Computed values

vdW-DF2 run on BuNH2 adsorbed on bare Co(0001), non-dissociative adsorption, θ = 1.19 nm⁻² finished: shortest bond from adsorbate N to surface Co = 2.21 Å